DFT results

PET-OMAD-S (machine-learned potential) gives NbTa5 intermetallic (space group Cmmm, orthorhombic) a ΔHf of 0.00 eV atom⁻¹. r2SCAN predicts that B2LaO6Sc (space group R-3, rhombohedral) (+1.5% uniaxial strain parallel to [11-20]) has a theoretical energy band gap of 5.22 eV. PBEsol gives GePdPtSi (space group Pm, monoclinic) (-2% uniaxial strain parallel to [100]) a volume per atom of 15.3 Å3/atom. PBEsol gives the bismuth ruthenium iron oxide Bi2RuFeO6 (space group R3, rhombohedral) (-3% (11-20) biaxial strain, out-of-plane dimension fixed) a mean distance to the closest neighbouring atom of 2.021 Å, a shortest Bi–neighbor distance in the first coordination shell of 2.331 Å and a longest Bi–neighbour distance in the first coordination sphere of 2.435 Å. PBEsol predicts that GeO6Sb2 (space group P-31m, trigonal) has an average electron effective mass of 0.47 m₀. r2SCAN gives the hafnium niobium tantalum carbide Hf2NbTa2C5 (space group Imm2, orthorhombic) (applied [100]–[001] shear of +2.25%) a strain energy of 4.877 meV/atom and a stress in shear of 5.957 GPa. PBE gives TiMo3Ru4 intermetallic (space group Cmmm, orthorhombic) a volume per atom of 14.7 Å3/atom. PET-OMAD-S (machine-learned potential) predicts that MgCdHgS3 (space group P3m1) has a volume per atom of 24.2 Å3/atom.